Compound & Space group & System & Method & EA [eV] \\
\hline
In$_{2}$CTe (11$\bar{2}$0) surface & R3m, #160 & film thickness 8.0 Å & PBE+D4 & 4.2 \\